Task: estimate the HSE06 with independent particles, at 589 nm result for orthorhombic Na2MgBr4 in Cmmm, orthorhombic (wavelength: 589).
Answer: refractive index at 589 nm, if that lies below the direct gap, on HSE06's bands 1.71 and birefringence at 589 nm, if that lies below the direct gap, on HSE06's bands 0.016